Calculated properties

Sc4Sr2BaO9 (R-3m) / HSE06 (remark: doubtful: the cell and its end members may not have kept one structure) / alloy formation enthalpy from the R-3m parent compounds Ba3Sc4O9 and Sr3Sc4O9 -7.577 meV per atom